DFT results

At the AM05 level, trigonal NaTi2O3 (space group P-3m1) shows a DOS near EF (about ±0.4 eV) of 0.315 states/eV per atom.
At the RPBE level, a neutral missing Ge atom (site 2 of 2) in trigonal Si3CGe2 (space group P3m1) (24 atoms/cell) shows a DOS near EF (about ±0.4 eV) of 0.237 states/eV per atom.
At the DFT-PBE level, BaSi6 (space group Cmcm) shows a DOS near EF (about ±0.4 eV) of 0.303 states/eV per atom.
According to DFT-PBEsol, a Co substitutional in Pt (1 of 27 replaced) has a DOS near EF (about ±0.4 eV) of 1.453 states/eV per atom, a spin polarization P close to the Fermi level of -8.58 %, a total spin moment per cell of 3.718 μ_B and a maximum local spin moment of 2.107 μ_B.